First-principles data

BiSbSeTe$_2$ (Pm, monoclinic), 2D sheet, 1 ML
functional: LDA
direction-averaged hole mass m$_h$ (harmonic mean): 0.465 m_e

Ga$_2$Al$_3$P$_2$As$_3$ (Cm, monoclinic)
functional: LDA
direction-averaged hole mass m$_h$ (harmonic mean): 0.218 m_e

Sb$_2$Se$_2$Te (R$\bar{3}$m, rhombohedral)
functional: WC
direction-averaged hole mass m$_h$ (harmonic mean): 0.239 m_e

CsK$_3$I$_2$Br$_2$ (I4/mmm, tetragonal)
functional: PBEsol+D3(BJ)
remark: doubtful
direction-averaged hole mass m$_h$ (harmonic mean): 0.825 m_e

In2TeSe (C2/m)
functional: r2SCAN+D3(BJ)
direction-averaged hole mass m$_h$ (harmonic mean): 0.301 m_e

Na$_2$Li$_2$AgCl$_3$Br$_2$ (Imm2, orthorhombic)
functional: GGA-PBEsol
remark: doubtful
direction-averaged hole mass m$_h$ (harmonic mean): 1.737 m_e

Cd4HgS5 (R3m)
functional: GGA-PBE
direction-averaged hole mass m$_h$ (harmonic mean): 0.229 m_e
polycrystalline shear modulus in the Voigt-Reuss-Hill approximation: 16.95 GPa
Hill-averaged Young's modulus: 45.97 GPa
c$_{11}$: 81.66 GPa
c$_{12}$: 41.81 GPa

K2AlInTe4 (I-42m)
functional: revPBE+SOC
direction-averaged hole mass m$_h$ (harmonic mean): 0.680 m_e

scandium aluminum indium nitride Sc$_4$AlInN$_6$ (C2/m, monoclinic)
functional: PW91
direction-averaged hole mass m$_h$ (harmonic mean): 0.481 m_e

Ca2ZrTiO6 (I4/m)
functional: GGA-PBEsol
remark: doubtful
direction-averaged hole mass m$_h$ (harmonic mean): 0.733 m_e

LaLuTaNbO8 (P2)
functional: GGA-PBEsol
direction-averaged hole mass m$_h$ (harmonic mean): 1.906 m_e
highest zone-center phonon frequency of the computed cell: 792.2 cm⁻¹
mixing energy relative to Lu$_2$TaNbO$_8$ and La$_2$TaNbO$_8$ in the P2 structure: 17.42 meV atom⁻¹

ZrNBr (Pmmn), sheet, 2 layers
functional: r2SCAN+D3(BJ)
direction-averaged hole mass m$_h$ (harmonic mean): 0.529 m_e

yttrium scandium aluminum nitride YScAl$_2$N$_4$ (Pmm2, orthorhombic)
functional: GGA-PBE
direction-averaged hole mass m$_h$ (harmonic mean): 0.431 m_e

strontium magnesium oxide SrMgO$_4$ (P2$_1$/c, monoclinic)
functional: GGA-PBEsol
direction-averaged hole mass m$_h$ (harmonic mean): 2.514 m_e
polycrystalline shear modulus in the Voigt-Reuss-Hill approximation: 48.41 GPa
Hill-averaged Young's modulus: 126.0 GPa
highest zone-center phonon frequency of the computed cell: 914.3 cm⁻¹
Poisson's ratio ν$_H$ in the Hill approximation: 0.301
longitudinal wave velocity of the polycrystalline aggregate: 6.445 km/s

CdZnCl2Br2 (Cm), sheet, 2 layers
functional: PBE+D3(BJ)
direction-averaged hole mass m$_h$ (harmonic mean): 0.864 m_e

SnGe$_3$Si$_8$ (P1, triclinic)
functional: GGA-PBEsol
direction-averaged hole mass m$_h$ (harmonic mean): 0.166 m_e
highest zone-center phonon frequency of the computed cell: 501.6 cm⁻¹
mixing energy relative to GeSi$_2$ and SnSi$_2$ in the C2/m structure: 8.344 meV atom⁻¹

magnesium mercury selenide MgHgSe$_2$ (P$\bar{4}$m2, tetragonal)
functional: PBEsol+D3(BJ)
direction-averaged hole mass m$_h$ (harmonic mean): 0.219 m_e

indium gallium aluminum arsenide InGaAlAs$_3$ (P3m1, trigonal)
functional: PBE+D3(BJ)
remark: doubtful: the gap is so narrow that the bands may be inverted
direction-averaged hole mass m$_h$ (harmonic mean): 0.064 m_e

InGaSeTe (C2, monoclinic)
functional: LDA
direction-averaged hole mass m$_h$ (harmonic mean): 0.438 m_e

potassium palladium telluride K$_2$Pd$_3$Te$_4$ (Fddd, orthorhombic)
functional: WC
direction-averaged hole mass m$_h$ (harmonic mean): 0.705 m_e

Na$_4$SiGeS$_4$O$_2$ (Cm, monoclinic)
functional: GGA-PBE
direction-averaged hole mass m$_h$ (harmonic mean): 1.854 m_e
mixing energy relative to Na$_4$SiGeO$_6$ and Na$_4$SiGeS$_6$ in the Cm structure: -35.93 meV atom⁻¹

Mo$_2$S$_3$Se (P2$_1$/m, monoclinic), 2D sheet, 1 ML
functional: optB88-vdW
remark: doubtful
direction-averaged hole mass m$_h$ (harmonic mean): 0.633 m_e

ScBr$_2$Cl (Pm, monoclinic)
functional: GGA-PBEsol
remark: doubtful
direction-averaged hole mass m$_h$ (harmonic mean): 0.659 m_e

Sc2TaNbO8 (Immm)
functional: LDA
direction-averaged hole mass m$_h$ (harmonic mean): 1.921 m_e